- CsNaHgS2 (I-4m2, tetragonal): vdW-DF-C09 wavenumber of the lowest-lying optical phonon at the Brillouin zone centre (negative if imaginary) 53.63 cm⁻¹
- NiPdZn2As2 (P-4m2, tetragonal), +0.75% uniaxial deformation along [100]: GGA-PBEsol wavenumber of the lowest-lying optical phonon at the Brillouin zone centre (negative if imaginary) 68.43 cm⁻¹